Crystal & Symmetry & System & Theory & Remark & Result \\
\hline
monoclinic Sc4GeBiTe2 & P2/m & - & DFT-LDA & - & electronic DOS in a window of about ±0.4 eV centered on the Fermi energy 0.409 states/eV per atom \\
V2HfTa2C5 & R3m & N substituting for C (next to 3 Hf and 3 Ta), 1 in 20 & HSE06 hybrid DFT & doubtful: the cell isn't fully relaxed & electronic DOS in a window of about ±0.4 eV centered on the Fermi energy 0.268 states/eV per atom \\
cubic ScAgZnAl & F-43m & Ga_Al defect, substituted fraction x = 1/8 & r2SCAN+D3(BJ) & - & electronic DOS in a window of about ±0.4 eV centered on the Fermi energy 0.294 states/eV per atom \\
cubic InSnSb & F-43m & - & r2SCAN meta-GGA & doubtful & electronic DOS in a window of about ±0.4 eV centered on the Fermi energy 0.347 states/eV per atom \\
tetragonal MgRu2B2 & P4/mbm & - & OFR2 & - & electronic DOS in a window of about ±0.4 eV centered on the Fermi energy 0.398 states/eV per atom \\
ZrTa2Ir2Ga2 & R-3m & - & r2SCAN+SOC & - & electronic DOS in a window of about ±0.4 eV centered on the Fermi energy 0.320 states/eV per atom \\
tetragonal ScCo4Sb2 & P4_2/mnm & Nb_Sc defect, substituted fraction x = 1/4 & optPBE-vdW & - & electronic DOS in a window of about ±0.4 eV centered on the Fermi energy 1.262 states/eV per atom; spin polarisation near the Fermi level -40.20 %; cell spin magnetic moment 14.7 μB; max. atomic spin moment ms 1.063 μB \\
Sn3Ge4Si5 & Cm & - & r2SCAN meta-GGA & - & electronic DOS in a window of about ±0.4 eV centered on the Fermi energy 0.081 states/eV per atom \\
tetragonal Ca2Pd3AuSi4 & P-4m2 & V_Pd^× defect (site 1 of 3), 40-atom host supercell & r2SCAN+SOC & - & electronic DOS in a window of about ±0.4 eV centered on the Fermi energy 0.440 states/eV per atom \\
Ca2Cu3Ge & P63/mmc & Sn substituting for Ge, 1 in 6 & r2SCAN+D3(BJ)-ATM & - & electronic DOS in a window of about ±0.4 eV centered on the Fermi energy 0.394 states/eV per atom \\
rhombohedral Cu2Cr3SbS8 & R-3m & S_Cu^× defect, 28-atom host supercell & HSE06 hybrid DFT & - & electronic DOS in a window of about ±0.4 eV centered on the Fermi energy 0.132 states/eV per atom; spin polarisation near the Fermi level 28.15 %; cell spin magnetic moment 16.14 μB; max. atomic spin moment ms 2.900 μB \\
orthorhombic RuAgCuO4 & Imma & - & TM & - & electronic DOS in a window of about ±0.4 eV centered on the Fermi energy 0.369 states/eV per atom; spin polarisation near the Fermi level -22.74 %; max. atomic spin moment ms 1.655 μB \\
trigonal RuCu8Al3 & P3m1 & Au_Cu defect (site 1 of 8), doped with 3.12% gold & vdW-DF3-opt2 & - & electronic DOS in a window of about ±0.4 eV centered on the Fermi energy 0.373 states/eV per atom \\
rhombohedral PtAgCu2 & R-3m & Co_Pt defect, doped with 25% cobalt & DFT (PBEsol) & - & electronic DOS in a window of about ±0.4 eV centered on the Fermi energy 0.460 states/eV per atom; spin polarisation near the Fermi level -23.77 %; cell spin magnetic moment 1.604 μB; max. atomic spin moment ms 1.686 μB \\
tantalum disulfide (TaS2) & - & Br_S defect in a sheet, substituted fraction x = 1/24 & optPBE-vdW & - & electronic DOS in a window of about ±0.4 eV centered on the Fermi energy 0.350 states/eV per atom \\
tetragonal MgLa2Co2 & P4/mbm & Al_Co defect, substituted fraction x = 1/12 & optB88-vdW & - & electronic DOS in a window of about ±0.4 eV centered on the Fermi energy 1.229 states/eV per atom; spin polarisation near the Fermi level -33.04 %; cell spin magnetic moment 5.417 μB; max. atomic spin moment ms 0.857 μB \\
tetragonal TiAl2 & I4_1/amd & Bi_Ti defect, substituted fraction x = 1/8 & r2SCAN-L & - & electronic DOS in a window of about ±0.4 eV centered on the Fermi energy 0.522 states/eV per atom \\
Ge2MnSe4 & R-3m & Ta substituting for Mn, 1 in 4 & r2SCAN+rVV10 & - & electronic DOS in a window of about ±0.4 eV centered on the Fermi energy 0.319 states/eV per atom; spin polarisation near the Fermi level 43.21 %; cell spin magnetic moment 11.83 μB; max. atomic spin moment ms 4.103 μB \\
rhombohedral Mo2Co2Ni3Si8 & R3m & As_Si defect (site 6 of 8), substituted fraction x = 1/24 & r2SCAN meta-GGA & - & electronic DOS in a window of about ±0.4 eV centered on the Fermi energy 0.440 states/eV per atom \\
cubic Fr2AgF6 & Fm-3m & V_Ag^× defect, 36-atom host supercell & r2SCAN-L & doubtful: the average over energy may be far from the value at the Fermi level itself, and can even change the other way & electronic DOS in a window of about ±0.4 eV centered on the Fermi energy 1.599 states/eV per atom \\
monoclinic Pt3SSe3Te2 & Cm & Bi_Te defect (site 2 of 2), substituted fraction x = 1/12 & r2SCAN meta-GGA & - & electronic DOS in a window of about ±0.4 eV centered on the Fermi energy 0.209 states/eV per atom \\
orthorhombic Ru2Si & Pnma & Fe_Ru defect (site 2 of 2), substituted fraction x = 1/16 & HSE06 hybrid DFT & - & electronic DOS in a window of about ±0.4 eV centered on the Fermi energy 0.461 states/eV per atom; spin polarisation near the Fermi level 0.44 %; cell spin magnetic moment 2.47 μB; max. atomic spin moment ms 3.058 μB \\
AlB2-type niobium diboride & - & La_Nb defect, substituted fraction x = 1/8 & r2SCAN meta-GGA & - & electronic DOS in a window of about ±0.4 eV centered on the Fermi energy 0.337 states/eV per atom \\
rhombohedral Ti4Co7Ge3Si3 & R3m & Cu_Co defect (12-fold site), substituted fraction x = 1/14 & DFT-LDA & - & electronic DOS in a window of about ±0.4 eV centered on the Fermi energy 0.735 states/eV per atom \\